Simulation summary

Ba8Zn15GeO24 (space group #42) by r2SCANh => magnetic moment 0.0 μB/atom
wurtzite zinc telluride (space group #186) by DFT-HSE06 => magnetic moment 0.0 μB/atom
Mn2FeSi (space group #216) by DFT-PBEsol => average formation energy E_f for a vacancy set 1.60 eV
Nb3Sb (space group Pm-3n), (211) surface by DFT-r2SCAN => CH4 adsorption energy ΔE_ads in the molecular state from r2SCAN -0.31 eV
Bi3W2SbO12 (space group #1) by r2SCAN+rVV10 => ΔE_f -1.9 eV per atom
Fe2O3 (space group Ia-3) by DFT-r2SCAN => volumetric mass density 5.15 g/cm3, decomposition energy ΔE_d (compound minus competing phases) 61 meV per atom, cohesive energy E_c 5.20 eV per atom [measured: Fe2O3 (hexagonal, R-3c): cohesive energy = 4.9479 eV per atom (0 K); Fe2O3 (α (hematite), R-3c): density = 5.26 g/cm³]
PdAg8Ge7Si8P24 (space group #8) by DFT-r2SCAN => ΔE_f -0.1 eV per atom
cubic distrontium silicide by DFT-r2SCAN => volumetric mass density 3.04 g/cm3, decomposition energy ΔE_d (compound minus competing phases) 6 meV per atom, cohesive energy E_c 3.21 eV per atom
LaSb3Te6 (space group #11) by r2SCAN+rVV10 => volumetric mass density 6.10 g/cm3, decomposition energy ΔE_d (compound minus competing phases) 36 meV per atom, cohesive energy E_c 3.28 eV per atom
spiroffite-type Co2Te3O8(111) by r2SCAN+rVV10 => ionization potential 4.8 eV
Mn3Al5 (space group #123) by DFT-r2SCAN => ΔE_f -0.2 eV per atom
ZrTa2C3 (space group #71) by DFT-r2SCAN (remark: 100% if the elements aren't told apart) => dominant facet family's share of the equilibrium crystal shape (ECS) area 66 %
ordered ZnTe0.5S0.5(102) (space group #122) by r2SCAN+rVV10 => surface formation energy 0.5 J m-2
Pd21Pb2P6 (space group Fm-3m) by OFR2 => volume per atom 15 Å³/atom
PrCuS2 (space group P21/c) by r2SCAN+rVV10, without spin-orbit coupling, at 300 K => conduction-band density of states effective mass 0.52 m_0, hole density-of-states effective mass 0.89 m_0
yttrium(III) telluride (space group #70) by DFT-r2SCAN => degree of elongation of the equilibrium particle shape 1.05, Wulff shape flatness 1.15, dominant facet family's share of the equilibrium crystal shape (ECS) area 51 %, average surface energy of the equilibrium crystal shape 0.396 J m-2, formation energy of a 5 nm nanoparticle -1.572 eV per atom, sphericity Ψ of the equilibrium particle shape 0.83
CuGePS(010) (space group #29) by DFT-r2SCAN => surface formation energy 0.3 J m-2
Zn3TeSe2 (space group #9) by HSE06+D3 => theoretical energy gap 2.3 eV
Eu3H (space group P63/mcm), (11-21) surface by DFT-r2SCAN => surface formation energy 0.6 J m-2
CuGeAsTe (space group #160), nickel at an interstitial site (Ni_i) by r2SCAN+rVV10 => difference in total cell magnetic moment (with minus without one interstitial Ni atom) 0.00 μB
chalcopyrite copper indium diselenide by DFT-HSE06 => theoretical energy gap 0.8 eV [measured: band gap = 1.04 eV (298 K)]
praseodymium stannate pyrochlore(211) by DFT-r2SCAN (remark: may be polar) => surface formation energy 1.9 J m-2
CsAg3Se2 (space group #12), neutral missing silver atom (v_Ag), silver-rich environment by r2SCAN+rVV10 => E_form 0.5 eV
AuTi5N4 (space group #194) by DFT-r2SCAN => average surface energy of the equilibrium crystal shape 1.974 J m-2, Wulff shape flatness 1.04, degree of elongation of the equilibrium particle shape 1, sphericity Ψ of the equilibrium particle shape 0.93, formation energy of a 5 nm nanoparticle -1.473 eV per atom